| Crystal | System | Method | Shortest Zn-Mo distance from the solute [Å] | Bader charge of the Zn solute [e] | Voronoi volume of the Zn solute [Å³] |
|---|---|---|---|---|---|
| Zn-doped Σ5 (210)[001] symmetric tilt grain boundary of bcc Mo | optimal segregation site, A = 0.89 nm² per solute atom | r²SCAN | 2.52 | -0.38 | 14.9 |